Calculated properties

[DFT (PBE)] hexagonal MgMn6Ga3As3 (magnesium manganese gallium arsenide) (space group P-6m2): mean atomic volume = 14.5 Å3/atom
[DFT (PBE)] tetragonal ErRuNiSi2 (erbium ruthenium nickel silicide) (space group I-4m2): cell length a = 3.969 angstrom, lattice parameter c = 10.04 angstrom, density ρ = 8.044 g/cc, mean nearest-neighbour (NN) spacing = 2.496 angstrom, smallest interatomic separation = 2.353 angstrom
[DFT (LDA)] monoclinic IrCoGeSi (100) (space group P21), t_film = 9.3 Å: WF = 4.71 eV
[PBE+D3(BJ)] HfZrSe4 (space group P21/m), P substituting for Se (next to 2 Hf and 1 Zr), 12.5% P: calculated energy of the lowest unoccupied state relative to the highest occupied state = 0.000 eV